Computed values

r2SCAN+U predicts that CuMgMn4O8 [P1] has a ΔE$_{f}$ of -1.97 eV atom⁻¹.
r2SCAN+rVV10 gives Al1 Ga1 Mg1 Te4 [#82] a principal component of the electric field gradient at the magnesium site of 0.25 ×10²¹ V/m², an EFG asymmetry (Mg) of 0.00, a magnitude of the Mg quadrupole coupling constant of 1.22 MHz, a frequency of the uppermost Mg NQR line of 0.366 MHz, a principal component of the electric field gradient at the gallium site of -0.45 ×10²¹ V/m² and an EFG asymmetry (Ga) of 0.00.
r2SCAN meta-GGA predicts that Au2 Rh1 Sc3 [#123] has a bulk modulus of 126 GPa.
r2SCAN meta-GGA gives Ca4Ni2RuC5 [C2/m] a ΔE$_{f}$ of -0.20 eV atom⁻¹.
r2SCAN meta-GGA gives Al1 Fe1 Ru1 Si1 [#216] a max. atomic-sphere spin moment m$_{s}$ of 0.53 μB.
r2SCAN meta-GGA gives Fe1 Ga2 Se4 [#82] an average QTAIM atomic volume of Fe of 14.8 Å^3, an average QTAIM atomic volume of Ga of 14.7 Å^3 and an average QTAIM atomic volume of Se of 31.8 Å^3.
r2SCAN meta-GGA predicts that Al1 Ni5 Sc12 [#71] has a volume-specific absorption cross-section σ$_{abs}$/V of a small sphere in H₂O (400–700 nm) of 19 μm²/μm³ and a volume-specific absorption cross-section σ$_{abs}$/V of a small sphere in H₂O (700–1350 nm) of 5.2 μm²/μm³.
r2SCAN+rVV10 predicts that Ni1 Pt1 Te2 [#160] has a principal component of the electric field gradient at the nickel site of -1.85 ×10²¹ V/m², an EFG asymmetry (Ni) of 0.00, a magnitude of the Ni quadrupole coupling constant of 7.24 MHz and a frequency of the uppermost Ni NQR line of 3.62 MHz.